Calculated properties

At the DFT-r2SCAN level, NaBaFe4As4 (Cmmm) shows a volume per atom of 20.6 Å^3/atom.